First-principles data

ordered Cd₀.₅Zn₀.₅Te₀.₇₅S₀.₂₅ in Cm
functional: PBEsol+D3(BJ)
electron effective mass m*: 0.09 m_0

YRhZn₃Cd in R3m
functional: r²SCAN
remark: doubtful: the gap is so narrow that the bands may be inverted
electron effective mass m*: 0.65 m_0

Al2B3P4As in R3m
functional: OFR2
electron effective mass m*: 0.41 m_0

ordered In₀.₅Ga₀.₂₅Al₀.₂₅Te in C2
functional: WC
electron effective mass m*: 0.31 m_0

Pb4SnTe5 in I4/mmm
functional: GAM
electron effective mass m*: 0.15 m_0

SrZnBiH in P3m1
functional: PBEsol
electron effective mass m*: 0.04 m_0

PdTl₂Br₅Cl in I4mm
functional: mTASK
electron effective mass m*: 0.74 m_0

Sc₂Ag₂Cr₃WO₁₆ in P-4m2
functional: PBEsol
electron effective mass m*: 1.47 m_0